Calculated properties

| crystal | case | method | remark | result |
|---|---|---|---|---|
| reaction Ru(acac)3* + O* → Ru(acac)2* + CH3C(O)2CHC(CH3)O* on Ru(10-15) | acac: acetylacetonate | harmonic transition-state theory on RPBE//rev-vdW-DF2 | the saddle is only one stage's, and another may be higher; the barrier may be far too high, as the path may not begin at the reactant's lowest pose; DFT didn't follow the whole path | log10 k_fwd (s⁻¹ per site, unit coverages) at 200 °C -13.2; log10 k_fwd (s⁻¹ per site, unit coverages) at 300 °C -8.8; log10 k_fwd (s⁻¹ per site, unit coverages) at 400 °C -5.7; log10 of the reverse rate coefficient in s⁻¹ per surface site at 300 °C, for unit coverages of the reacting species -9.3 |
| CHNH* dissociation into CH* and NH* on Mo(110) | - | harmonic transition-state theory on RPBE//rev-vdW-DF2 | - | decadic logarithm of the forward rate coefficient in s⁻¹ at 200 °C 6.3; decadic logarithm of the forward rate coefficient in s⁻¹ at 300 °C 7.5; decadic logarithm of the forward rate coefficient in s⁻¹ at 400 °C 8.3; log10 of the reverse rate coefficient in s⁻¹ per surface site at 300 °C, for unit coverages of the reacting species -3.2 |